Simulation summary

Formula; Space group; Case; Method; Remark; Result
the reaction Al(N(CH3)2)2(dmap)* → Al(N(CH3)2)2* + dmap* on Al-terminated Ni2Al3(10-11); -; dmap: 1-dimethylamino-2-propoxide; harmonic transition-state theory on optB88-vdW//rev-vdW-DF2; "the same calculation in rev-vdW-DF2 missed its lab check on barriers; the barrier may be too low, as DFT didn't follow the whole path"; "log10(kf/s⁻¹) at 200 °C 7.0; log10(kf/s⁻¹) at 300 °C 8.1; log10(kf/s⁻¹) at 400 °C 8.9; common logarithm of the rate constant of the back reaction in s⁻¹ per site, at 300 °C and unit coverages 7.9; log10 of the reactive sticking coefficient at 300 °C 0.0"
clean TiN(100) slab; -; F atom (bonded to Ti of the surface) of reacted hexafluoroacetylacetone (enol) (split into C5H2F5O2 (on Ti) and F (on Ti)), adsorbed at a surface density of 0.86 × 10¹⁴ per cm²; RPBE ΔSCF on r²SCAN+rVV10 geometries; "not checked against measurements; other products may be lower"; core-level F 1s binding-energy shift (relative to F bonded to C in gaseous Hhfac, a mean over 3 such atoms, after adding the adsorbate-free surface's work function) -7.88 eV
amorphous In-Ga-Zn oxide (In:Ga:Zn = 3:1:1); -; O atom (bonded to 3 In and 1 Ga at 1.89 to 2.27 Å), defect-free, quenched sample 5; r²SCAN; "such values missed their lab check; a learned potential made the glass; the sign means little, as η is near 1"; "oxygen-17 quadrupolar coupling C_Q -3.18 MHz; asymmetry parameter η of the electric field gradient tensor 0.94"
β-Si₃N₄(101̄0) with a mixed termination of 4.5 NH₂ nm⁻² and 4.5 NH nm⁻²; -; etch step (*N)3Si(NH2) + HF(g) + H2O(g) → (*N)3SiF + H2O(g) + NH3(g) (HF replacing NH2, with H2O as the proton's relay), 1.32 nm² surface cell; RPBE//r²SCAN+rVV10; "not checked against measurements; a proton is already shared or passed in the adsorbed state"; total adsorption energy of the two co-adsorbed reactants (negative for exothermic adsorption) -1.02 eV
fluorinated anatase TiO2(101), with 5.2 terminal F and 5.2 bridging F per nm²; -; "O atom (bonded to H and C, and to Ti of the surface; donating an H bond to F) of intact adsorbed MeOH, coverage 0.86 per nm²"; PBEsol ΔSCF on r²SCAN+rVV10 geometries; not checked against measurements; shift in oxygen 1s binding energy from that of oxygen bonded to hydrogen and carbon in methanol vapour 0.63 eV
baddeleyite (zirconium(IV) oxide); -; complex formed by an Al atom occupying a Zr lattice site and a Si atom occupying a Zr lattice site, charge -1, C1 symmetry, atom: the defect's Si, with 4 O as neighbours; r²SCAN; -; "largest wavenumber from the one-atom partial Hessian (rest of the lattice frozen) 665 cm-1; ν̃_E (intermediate-stiffness axis, all other atoms fixed) 631 cm-1; Einstein wavenumber along the softest principal axis (all other atoms fixed) 531 cm-1"
alpha-aluminum(III) oxide; No. 167; interstitial Rh, charge 0, spin 1/2, about C1 symmetry, nucleus: Al with 5 O at 1.80 to 1.98 Å, 2.42 Å from the atom with the most spin; DD-PBE0 on HSE06 geometries; -; "²⁷Al nuclear quadrupole coupling constant (NQCC) 5.30 MHz; Voronoi spin population of the atom -0.010 electrons"
Ga-Zn-O in the amorphous phase (Ga:Zn at. ratio 5:1); -; "Ga atom (bonded to 4 O; 3.67 Å from the defect) at an O vacancy (charge 0; the missing O was bonded to 3 Ga; nearest metals Ga at 1.5 Å, Ga at 1.7 Å, Ga at 2.4 Å, Ga at 3.1 Å and Ga at 3.4 Å)"; r²SCAN; "not checked against measurements; a learned potential made the glass; with the core hole its sign may differ"; "initial-state Ga 1s core-level binding energy shift relative to the Ga average in the defect-free film -0.16 eV; initial-state Ga 1s core-level shift (CLS) from the same atom's binding energy in the pristine structure 0.01 eV"
beta-Ga2O3; C2/m; Al on Ga's site next to Be on Ga's site, charge +1, spin 1, on the Ga site with 4 O at a mean 1.84 Å and the Ga site with 6 O at a mean 2.00 Å, about C1 symmetry; DD-PBE0 on HSE06 geometries; -; "total spin-up minus spin-down population of the Al atoms 0.00 electrons; total spin-up minus spin-down population of the Be atoms -0.01 electrons; total spin-up minus spin-down population of the Ga atoms -0.04 electrons; total spin-up minus spin-down population of the O atoms 2.05 electrons"
substitutional defect Nb_Pt in an unsupported 1T-PtS₂ sheet one monolayer thick; -; -; rev-vdW-DF2; such values missed their lab check; "(0/+) thermodynamic transition level above the valence band edge 0.89 eV; (0/+) thermodynamic transition level below the conduction band edge 0.87 eV; CTL (+1/0) w.r.t. vacuum -5.67 eV"
atomic I adsorbed on Co/Si-terminated CoSi(100) precovered with 1.9 (Cp) per nm²; -; 1.56 nm² cell; rev-vdW-DF2; -; "adsorbate net charge from Bader charge analysis -0.36 e; change in surface work function after adsorption 0.21 eV; highest harmonic wavenumber of the adsorbate 111 cm-1"
single CuInP₂S₆-type layer of CuGaP₂Se₆; -; relaxed from a polar start, dipole pointing up; LDA; "the same calculation in r2SCAN+rVV10 missed its lab check; another form is lower than the polar one"; vertical position of the mobile cation relative to the layer centre (positive up) 1.222 angstrom